DFT results

GGA-PBE gives LaPb2TaO6 (R-3) a formation energy of -2.31 eV/atom.